Computed values

PBEsol run on LaGa2Ge2 (P-3m1), (11-20) surface, 8.8 Å film finished: work function Φ = 3.73 eV
rev-vdW-DF2 run on MoPt₂(100) (Immm), 6.9 Å thick film finished: work function Φ = 5.16 eV
HSE06 run on MnCoGe (P-62m), (10-10) surface, 10.5 Å film finished: work function Φ = 4.39 eV
PBEsol run on Li₂AuSn₂(001) (I4₁/amd), 19.6 Å thick film finished: work function Φ = 3.85 eV
HSE06 run on Sr₂Cu(101) (I4/mcm), 12.9 Å thick film finished: work function Φ = 2.52 eV
r2SCAN run on Tl2WBr6 (I4/m), (101) surface, 5.9 Å film finished: work function Φ = 4.67 eV
HSE06 run on Fe₂CoNi₃(101̄0) (P3̄m1), 6.4 Å thick film (remark: doubtful: the cells may be in different spin or electronic states, so their differences needn't come from the stated change) finished: work function Φ = 4.28 eV
r2SCAN run on HfCoSi(001) (Pnma), 14.0 Å thick film finished: work function Φ = 3.60 eV